According to PBE, Mn4N (Pm-3m, No. 221) (remark: doubtful) has a net magnetic moment μ of 0.28 μB per atom. When it is measured, the saturation moment per atom is 0.194 μB.